First-principles data

AlAg [Fd3̄m, no. 227], (001) facet, 10.0 Å thick film | r²SCAN (remark: doubtful) | density of states within about 0.2 eV of the Fermi level: 0.368 states/eV per atom